Simulation summary

r2SCAN+rVV10 gives the reaction O-H* + Ti(C5Me5)(OMe)3 → O-Ti(C5Me5)(OMe)2* + MeOH (first ligand exchange) on hydroxylated Al2O3(0001) of the α phase, with 15.3 bridging OH groups per nm² (1.37 nm² supercell) a computed E_gap (thin slab, incl. surface states, before reaction) of 4.96 eV and a computed thin-slab band gap including surface states at the transition state of 2.66 eV.